DFT results

Compound; Symmetry; Theory; Remark; Result
stannite-type InZn2CuSe4; -; HSE06 with spin–orbit coupling; -; "Seebeck coefficient along a at zero doping and T = 900 K -541 μV/K; intrinsic Scc(900 K) -545 μV/K"
MgCuLaSe3; P21/m; HSE06 with spin–orbit coupling; -; undoped Seebeck coefficient along the best-conducting direction at 900 K 6 μV/K
Ga2SrBa2As4; C2/m; r2SCAN with spin–orbit coupling; The undoped crystal's own electrons and holes change the coefficient by 10 μV/K or more up to 10¹⁸ per cm³ at 300 K, up to 10¹⁹ at 600 K and up to 10²⁰ at 900 K, and the second set's often at heavier doping and lower temperature too. Those values hang on the gap, and on giving electrons and holes the same relaxation time. r2SCAN usually makes a gap too narrow. HSE06 gives these bands a gap of 0.44 eV; "undoped Seebeck coefficient along the best-conducting direction at room temperature -375 μV/K; Seebeck coeff. (intrinsic, 2nd most conductive direction, 300 K) 243 μV/K; Seebeck coeff. (intrinsic, 2nd most conductive direction, 600 K) 234 μV/K"
HgAgSbSe2; P21/m; HSE06 with spin–orbit coupling; -; "intrinsic thermopower along the third most conductive direction at 600 K 129 μV/K; intrinsic thermopower along the third most conductive direction at 900 K 136 μV/K"